Within DFT (PBEsol), the (010) surface plane of Nb-V compound Nb5V (C2/m) (6.8 Å slab) is found to have a vacuum work function of 4.71 eV.

A (010) surface slab of calcium zirconium nitride CaZr5N6 (parent-cubic {110} orientation, thickness of about 15 Å, with replacement of the outermost nitrogen by carbon) was studied in r2SCAN meta-GGA, where its vacuum work function equals 3.72 eV.

Within HSE06 hybrid DFT, a (100) surface slab of Zr-Au-Al compound ZrAu2Al2 (about 8 Å thick, with tin in place of the outermost aluminum) is found to have a vacuum work function of 4.68 eV.

Within r2SCAN meta-GGA, a (110) surface slab of Ir-Co compound Ir2Co (≈9-Å-thick layer, film plane {100} in the underlying cubic frame) (remark: doubtful) is found to have a vacuum work function of 5.25 eV.

The (010) surface plane of zirconium platinum germanide Zr2PtGe (P21/m) (5.9 Å slab) was studied in HISS+SOC, where its vacuum work function equals 3.64 eV.

The (001) surface plane of Nb-Au compound Nb4Au (C2/m) (5.4 Å slab) was studied in r2SCAN+rVV10, where its vacuum work function equals 3.83 eV.

Within HSE06 hybrid DFT, the (100) surface of PtZn3 (I4/mmm) (9.5 Å film) is found to have a vacuum work function of 4.43 eV.

An ultrathin sheet of silver molybdenum bromide Ag2MoBr6 was studied in r2SCAN meta-GGA, where its vacuum work function equals 6.36 eV.

Pd incorporated on the Cu sublattice in a sheet of copper tin chloride Cu2SnCl6 (site fraction 1/8) was studied in r2SCAN+D3(BJ)-ATM (remark: doubtful), where its vacuum work function equals 4.90 eV.

The (10-10) surface plane of Ti-Co-Sn compound TiCoSn (P63/mmc) (11.4 Å slab) was studied in r2SCAN meta-GGA, where its vacuum work function equals 4.86 eV.

Within r2SCAN+D3(BJ)-ATM+SOC, Ge1 N2 Si1 V4 (11-20) (P-6m2) (4.4 Å slab) is found to have a vacuum work function of 4.03 eV.

The (11-20) surface plane of Co-Ni-Cu compound CoNiCu2 (P-6m2) (7.4 Å slab) was studied in r2SCAN meta-GGA, where its vacuum work function equals 4.43 eV.

Within r2SCAN meta-GGA, the (100) surface plane of Nb-W compound NbW2 (Cmmm) (9.6 Å slab) is found to have a vacuum work function of 4.21 eV.

Within HSE06 hybrid DFT, the (10-10) surface plane of Mg-Ga compound Mg2Ga (P63/mmc) (10.8 Å slab) is found to have a vacuum work function of 3.89 eV.

Within HSE06 hybrid DFT, the (010) surface plane of zirconium titanium nitride Zr3Ti2N5 (Immm) (8.9 Å slab) is found to have a vacuum work function of 2.09 eV.

Within TASK, the (10-10) surface plane of hafnium molybdenum silicide HfMoSi (P-62m) (12.1 Å slab) is found to have a vacuum work function of 3.73 eV.